Simulation summary

- hafnium(IV) oxide (space group Pca21, orthorhombic), N-for-O substitution next to a Si-for-Hf substitution: PBE0 (remark: N_O–Si_Hf(+4) has rearranged away from the named sites) binding energy of the complex for (N_O-Si_Hf)^+4 formed from N_O^+3 + Si_Hf^+1 (energy cost of separating the pair) 2.89 eV
- beta-Ga2O3 (space group C2/m), C on O's site next to interstitial Ga: HSE (remark: C_O–Ga_i(+7) may not be converged; C_O(+5) may not be converged) binding energy of the complex for Fermi level at the host's own trapped hole's level (energy cost of separating the pair) -2.75 eV
- (110) YCuAgIn surface (space group F-43m, cubic), terminated by YCuAgIn over YCuAgIn: r²SCAN E_vac − EF 3.79 eV
- (010) zinc tungsten oxide surface (space group P2/c, monoclinic), terminated by 2 O over Zn: r²SCAN displacement of surface oxygen atoms away from the middle of the slab 0.02 Å